Simulation summary

When La3ScNi8 (space group R3m) is calculated with r2SCAN meta-GGA, the Ni–Ni nearest-neighbor distance is 2.47 Å, the distance between the nearest lanthanum and nickel atoms is 2.88 Å and the distance between the nearest scandium and nickel atoms is 2.89 Å.
When Mn4CuZnC2 (space group P-6m2) is calculated with r2SCAN meta-GGA, the distance between the nearest manganese and carbon atoms is 1.96 Å, the distance between the nearest manganese and copper atoms is 2.62 Å and the distance between the nearest manganese and zinc atoms is 2.68 Å.
We ran r2SCAN meta-GGA on Ba5Au2Ga2 (space group Cmce) and found that its Ga–Ga nearest-neighbor distance is 2.48 Å, its distance between the nearest barium and gold atoms is 3.33 Å and its distance between the nearest barium and gallium atoms is 3.51 Å.
We ran r2SCAN meta-GGA on BaSrNb4O12 (space group P4/mmm) and found that its distance between the nearest niobium and oxygen atoms is 1.97 Å, its distance between the nearest strontium and oxygen atoms is 2.77 Å and its distance between the nearest barium and oxygen atoms is 2.81 Å.
We ran r2SCAN meta-GGA on ordered Ba0.0625Sr0.1875Ca0.75 (space group P4/mmm) and found that its Ca–Ca nearest-neighbor distance is 4.02 Å, its distance between the nearest strontium and calcium atoms is 4.02 Å and its distance between the nearest barium and calcium atoms is 4.05 Å.
We ran r2SCAN+rVV10 on La6IrPt2Br3 (space group C2/m) and found that its distance between the nearest lanthanum and iridium atoms is 2.82 Å, its distance between the nearest lanthanum and platinum atoms is 2.89 Å and its distance between the nearest lanthanum and bromine atoms is 3.35 Å.
When Y6CN2S3 (space group C2/m) is calculated with r2SCAN meta-GGA, the distance between the nearest yttrium and carbon atoms is 2.49 Å, the distance between the nearest yttrium and nitrogen atoms is 2.49 Å and the distance between the nearest yttrium and sulfur atoms is 2.78 Å.
When C8H10Br2Cl4N6O2Pd (space group P-1) is calculated with r2SCAN+rVV10, the distance between the nearest nitrogen and hydrogen atoms is 1.02 Å, the distance between the nearest carbon and hydrogen atoms is 1.08 Å, the distance between the nearest carbon and oxygen atoms is 1.21 Å, the distance between the nearest carbon and nitrogen atoms is 1.32 Å, the C–C nearest-neighbor distance is 1.36 Å and the distance between the nearest carbon and bromine atoms is 1.88 Å.
We ran r2SCAN meta-GGA on NaTi2SbO6 (space group P4mm) and found that its distance between the nearest titanium and oxygen atoms is 1.70 Å, its distance between the nearest antimony and oxygen atoms is 2.13 Å and its distance between the nearest sodium and oxygen atoms is 2.45 Å.
When LaAg5Cl8 (space group I-4) is calculated with r2SCAN meta-GGA, the distance between the nearest silver and chlorine atoms is 2.64 Å and the distance between the nearest lanthanum and chlorine atoms is 2.81 Å.
When Sr6FeN5 (space group P6_3/mcm) is calculated with r2SCAN meta-GGA, the distance between the nearest iron and nitrogen atoms is 1.80 Å and the distance between the nearest strontium and nitrogen atoms is 2.58 Å.
When VRuP2 (space group Pmc21) is calculated with r2SCAN meta-GGA, the distance between the nearest ruthenium and phosphorus atoms is 2.34 Å and the distance between the nearest vanadium and phosphorus atoms is 2.36 Å.
When RbNaWSe4 (space group P2_1/m) is calculated with r2SCAN+rVV10, the distance between the nearest tungsten and selenium atoms is 2.30 Å, the distance between the nearest sodium and selenium atoms is 2.98 Å and the distance between the nearest rubidium and selenium atoms is 3.38 Å.
When RaV2O6 (space group C222) is calculated with r2SCAN meta-GGA, the distance between the nearest vanadium and oxygen atoms is 1.63 Å and the distance between the nearest radium and oxygen atoms is 2.78 Å.
When La2MgZnS5 (space group Cmc2_1) is calculated with r2SCAN meta-GGA, the distance between the nearest zinc and sulfur atoms is 2.30 Å, the distance between the nearest magnesium and sulfur atoms is 2.52 Å and the distance between the nearest lanthanum and sulfur atoms is 2.90 Å.
When K2CaVF6 (space group Fm-3m) is calculated with r2SCAN+U, the distance between the nearest vanadium and fluorine atoms is 2.07 Å, the distance between the nearest calcium and fluorine atoms is 2.20 Å and the distance between the nearest potassium and fluorine atoms is 3.02 Å.
We ran r2SCAN meta-GGA on CsRb2HgF6 (space group P2_1/c) and found that its distance between the nearest mercury and fluorine atoms is 2.10 Å, its distance between the nearest rubidium and fluorine atoms is 2.72 Å and its distance between the nearest cesium and fluorine atoms is 2.87 Å.
We ran r2SCAN meta-GGA on FeZr4S8 (space group C2/m) and found that its distance between the nearest iron and sulfur atoms is 2.51 Å and its distance between the nearest zirconium and sulfur atoms is 2.54 Å.
When Cr2AsN (space group Pmmn) is calculated with r2SCAN meta-GGA, the distance between the nearest chromium and nitrogen atoms is 2.05 Å and the distance between the nearest chromium and arsenic atoms is 2.51 Å.
When KCaAsI6 (space group P312) is calculated with r2SCAN+rVV10, the distance between the nearest arsenic and iodine atoms is 2.88 Å, the distance between the nearest calcium and iodine atoms is 3.10 Å and the distance between the nearest potassium and iodine atoms is 3.45 Å.
We ran r2SCAN+U on CaInPuCl6 (space group P-31c) and found that its distance between the nearest calcium and chlorine atoms is 2.74 Å, its distance between the nearest plutonium and chlorine atoms is 2.74 Å and its distance between the nearest indium and chlorine atoms is 3.20 Å.
We ran r2SCAN meta-GGA on Ba3Sr6Mg (space group P2_1/m) and found that its distance between the nearest strontium and magnesium atoms is 3.51 Å, its distance between the nearest barium and magnesium atoms is 4.16 Å, its Sr–Sr nearest-neighbor distance is 4.21 Å and its distance between the nearest barium and strontium atoms is 4.23 Å.
When Sr3Fe2CmO8 (space group Amm2) is calculated with r2SCAN+U, the distance between the nearest iron and oxygen atoms is 1.87 Å, the nearest-neighbour distance d(Cm–O) is 2.26 Å and the distance between the nearest strontium and oxygen atoms is 2.41 Å.
When Fr2NaYF6 (space group Fm-3m) is calculated with r2SCAN meta-GGA, the distance between the nearest yttrium and fluorine atoms is 2.18 Å, the distance between the nearest sodium and fluorine atoms is 2.39 Å and the distance between the nearest francium and fluorine atoms is 3.23 Å.